Calculated properties

the reaction SiBrCH3* → SiCH3* + Br* on Si-terminated TaSi2(10-12) was studied in rev-vdW-DF2 (remark: this method missed its lab check), where its forward barrier E_a,fwd, referenced to the adsorbed reactant equals 0.13 eV.

the dissociation of adsorbed CHNH into adsorbed CNH and H on Rh(111) was studied in optB88-vdW//rev-vdW-DF2 (remark: the same calculation in rev-vdW-DF2 missed its lab check), where its forward barrier E_a,fwd, referenced to the adsorbed reactant equals 0.83 eV.

the reaction cyclo[CH2CH2CH2CH2CH]* → cyclo[CH2CH2CH2CHCH]* + H* on Ru(10-15) was studied in RPBE//rev-vdW-DF2, where its forward barrier E_a,fwd, referenced to the adsorbed reactant equals 0.10 eV.

the reaction SiBr2* → SiBr* + Br* on Si-terminated C49-TiSi2(021) (axes a < c < b) was studied in optB88-vdW//rev-vdW-DF2 (remark: the same calculation in rev-vdW-DF2 missed its lab check; the surface itself rearranges), where its forward barrier E_a,fwd, referenced to the adsorbed reactant equals 0.21 eV and its TS energy vs. gas-phase reactant equals -1.92 eV.

the Ir(CO)₃* fragmentation step giving Ir(CO)₂* + CO* on an Ir(111) slab was studied in rev-vdW-DF2 (remark: this method missed its lab check), where its forward barrier E_a,fwd, referenced to the adsorbed reactant equals 0.08 eV.

Within RPBE//rev-vdW-DF2, the CH₃CCHCC* fragmentation step giving CH₃CCH* + C2* on an Mo(321) slab (remark: the barrier may be far too high, as the path may not begin at the reactant's lowest pose) is found to have a forward barrier E_a,fwd, referenced to the adsorbed reactant of 0.93 eV.

the dissociation of CH₃N* into CH₃* and N* on the Si-terminated TiSi(210) surface (lattice parameters b < c < a) was studied in rev-vdW-DF2 (remark: this method missed its lab check), where its forward barrier E_a,fwd, referenced to the adsorbed reactant equals 1.69 eV.

cleavage of Al(C₂H₅)₃Br* into Al(C₂H₅)₂Br* and C₂H₅* on γ-TiAl(110) terminated by Al was studied in rev-vdW-DF2 (remark: this method missed its lab check; only an estimate, as no saddle converged; further bonds break past the saddle), where its forward barrier E_a,fwd, referenced to the adsorbed reactant equals 0.42 eV.